DFT results

We ran DFT (PBE) on tetragonal SnCs₂ClI₅ (I4mm) and found that its computed band gap is 0.2 eV.
We ran MACE-MPA-0 (machine-learned potential) on orthorhombic Mg₃Se₂S (Cmc2₁) and found that its shear modulus (Hill average) is 17.20 GPa, its Young's modulus (Hill average) is 46.14 GPa, its highest zone-centre vibration of the computed cell is 311.6 cm⁻¹, its Poisson's ratio (Hill average) is 0.341, its longitudinal speed of sound in a polycrystal is 5.037 km/s and its transverse speed of sound in a polycrystal is 2.473 km/s.
When D019 Co₃Nb is calculated with DFT (PBEsol), the computed band gap is 0.0 eV.
Measurements on SnSe2 (P-3m1) find an electron affinity of 5.18 eV (n-type). When a sheet of 1T-SnSe2 (P-3m1) (4 layers) is calculated with HSE03, the electron affinity is 5.2 eV.
We ran DFT (PBE) on a monoclinic MgAuCa₆(100) slab (C2/m) (5.9 Å thick film) and found that its density of states within about 0.2 eV of the Fermi level is 1.015 states/eV per atom.
We ran DFT (PBE) on orthorhombic TiHfCSi (Pmc2₁) and found that its lattice constant a is 3.332 Å, its lattice constant b is 4.812 Å, its lattice constant c is 6.645 Å, its density is 8.308 g/cm³, its mean distance to the nearest neighbour is 2.250 Å and its shortest distance between two atoms is 2.076 Å.
When AgPtNi2Cd3Sn3 (Pm) is calculated with DFT (PBE), the mean distance from Pt to its 10 nearest neighbours is 2.877 Å and the mean distance from Ag to its 10 nearest neighbours is 2.878 Å.
We ran DFT-LDA on trigonal InSc₂N₃ (P3̄m1) and found that its computed widest gap near the Fermi level is 0.927 eV and its computed gap between filled and empty levels is 0.927 eV.